Computed values

We ran DFT (r2SCAN) on Pr3Nd2Pt2Bi (I-42m) and found that its enthalpy of formation is -0.9 eV/atom.
We ran r2SCAN+rVV10 on VS2 (R3) (remark: the magnetic order is undecided) and found that its max. atomic moment is 0.91 μ_B, its magnetic polarization J is 0.01 T, its Fermi-level spin polarization magnitude is 34 % and its energy of the lowest non-ferromagnetic order relative to the ferromagnetic state is -1 meV per magnetic atom.
When Ca3Mg2RuO3 (P4/nmm) is calculated with r2SCAN+rVV10, the density is 3.72 g/cm^3, the energy relative to the most stable decomposition products is 195 meV atom⁻¹, the cohesive energy (E_coh) is 4.86 eV/atom and the D(EF) is 0.26 per eV per atom.
We ran r2SCAN+U+rVV10 on Ag2CuO4 (I41/a) and found that its max. atomic moment is 0.65 μ_B, its magnetic polarization J is 0.00 T and its energy of the lowest non-ferromagnetic order relative to the ferromagnetic state is -5 meV per magnetic atom.
We ran DFT (r2SCAN) on SrLaCuTe3 (Pnma) and found that its V/N is 32 Å³/atom.
We ran DFT-PBEsol on La2Al2B9 (I4/mmm) and found that its density is 4.56 g/cm^3, its energy relative to the most stable decomposition products is 32 meV atom⁻¹ and its D(EF) is 0.20 per eV per atom.
When the Er2RhSi3 (11-22) surface (P63/mmc) is calculated with r2SCAN+rVV10, the E_vac − EF is 3.8 eV.
When Hf2Ta4C5 (P3112) is calculated with DFT (r2SCAN), the theoretical electronic band gap is 0.0 eV.
We ran r2SCAN+rVV10 on LiNiCuZnSb2 (R3m) and found that its bulk modulus K is 87 GPa.
When Si2C2H (P3m1) is calculated with hybrid DFT (HSE06), the theoretical electronic band gap is 2.7 eV.
When LiCdTeCl (I212121) is calculated with r2SCAN+rVV10, the V/N is 27 Å³/atom.
We ran RPBE on the (0001) surface of ScZr6Sn2N6 (R-3m) (slab: large) and found that its Ead of O using RPBE is 1.22 eV.
We ran DFT (r2SCAN) on GaIrO4 (Cmmm) and found that its density is 8.69 g/cm^3, its energy relative to the most stable decomposition products is 20 meV atom⁻¹, its cohesive energy (E_coh) is 4.88 eV/atom and its D(EF) is 0.02 per eV per atom.
We ran a hydrogen-like model (on r2SCAN's band mass) on substitutional F on the O site in NdTiO2N (P212121) (remark: a hydrogen-like estimate; 4f levels left out) and found that its dopant donor ionization energy EC − ED is 0.00 eV and its ionization energy of the deepest defect level, measured from the nearer band edge is 0.00 eV.
We ran DFT (r2SCAN) on the Pt2Sc2O7 (001) surface (Imma) and found that its surface energy per unit area is 1.7 J m-2.
We ran DFT (r2SCAN) on NaScHf2S6 (C2/m) and found that its bulk modulus K is 31 GPa.